DFT-LDA gives LaPd2 in Fd-3m, #227 a volume of 18.8 Å³/atom.
PET-OMat-S (machine-learned potential) predicts that Cd2Pb3S5 in I4/mmm, #139 has a volume of 24.8 Å³/atom.